Computed values

r²SCAN gives Ni2Sn5 (I4/mmm, #139) a mass per unit volume of 7.89 g/cm^3, an energy relative to the most stable decomposition products of 34 meV per atom, a cohesive energy (E_coh) of 3.74 eV atom⁻¹ and a density of states at the Fermi energy of 0.42 per eV per atom.
r2SCAN+rVV10 gives CuAsF6 (R-3, #148) a net spin moment of 0.00 μB/atom.